Calculated properties

Crystal	Space group	Theory	Result
Cs3Cr2Cl7	I4/mmm	r2SCAN+U+rVV10	net magnetic moment μ 0.67 Bohr magnetons per atom
cubic Sc₃Ni₂₀P₆	Fm3̄m, No. 225	r²SCAN	unscreened plasma energy of the conduction electrons 1.99 eV; lowest plasmon frequency 19.92 eV; solar absorptance of an opaque sample 44 %; luminous transmittance T_lum for a 10 nm thin film 23 %; average imaginary part of the interband relative permittivity (800–2500 nm) 42
monoclinic Ca₈Pd₂Cu	Cm, No. 8	r²SCAN	ρλ product along the least favorable axis 28.6 ×10⁻¹⁶ Ω m²
orthorhombic perovskite SrRhO₃	-	r²SCAN	net magnetic moment μ 0.20 Bohr magnetons per atom
trigonal LaH₂I	P3̄m1, No. 164	r2SCAN+rVV10	formation enthalpy -1.12 eV atom⁻¹
orthorhombic Ni₁₄RuCu	Amm2, No. 38	r²SCAN	atomic volume 10.8 Å^3/atom
AgNi2GaF8	Cmmm	r2SCAN+U	closest Ga–F contact distance 1.87 Å; closest Ni–F contact distance 2.00 Å; closest Ag–F contact distance 2.24 Å
Hf3InP	Cmcm	r²SCAN	atomic volume 20.7 Å^3/atom
trigonal CsLiNbCl₆	P3̄1c, No. 163	r2SCAN+rVV10	electron DOS mass mde 7.7 mₑ; effective density of states in the conduction band at room temperature 5.4e+20 per cm³; energy separation to the next conduction band of the same spin 0.00 eV; absolute energy difference between the majority- and minority-spin conduction band edges 0.44 eV; valence-band hole effective mass 22 mₑ; hole DOS mass mdh 14 mₑ
tetragonal SrZn₂MnF₈	I4̄, No. 82	r2SCAN+U	width of the fully spin-polarized energy window below the VBM 1.21 eV; onset of opposite-spin states above the bottom of the conduction band 0.30 eV
tetragonal MgMnSe₂	P4̄m2, No. 115	HSE	computed direct gap Eg^dir 3.51 eV
trigonal NaAgNpCl₆	P3̄1c, No. 163	r2SCAN+rVV10	saturation magnetization 0.15 T
tetragonal Co₂NbIn	P4/mmm, No. 123	r²SCAN	net magnetic moment μ 0.00 Bohr magnetons per atom
triclinic MgTi₂O₄	P1, No. 1	r2SCAN+U	me* at 7° from b 2.8 mₑ; electron effective mass at 12° from [11̄1] 4.5 mₑ; effective electron mass at 20° to the ab-plane normal 5.4 mₑ
orthorhombic BaRh₃Si₂	Imma, No. 74	r²SCAN	bare plasma frequency ωpl 3.78 eV; √⟨v_F²⟩ 5.39 ×10⁵ m/s; ρλ 19.6 ×10⁻¹⁶ Ω m²; lowest plasma frequency ωp 2.39 eV; ωp,max 5.51 eV; ρλ product along the best axis 9.51 ×10⁻¹⁶ Ω m²
Ti2VCo	Fm-3m	r²SCAN	Fermi-level DOS projected onto Ti 3d orbitals (per eV per Ti atom) 0.90; Fermi-level DOS projected onto V 3d orbitals (per eV per V atom) 0.57; Fermi-level DOS projected onto Co 3d orbitals (per eV per Co atom) 0.39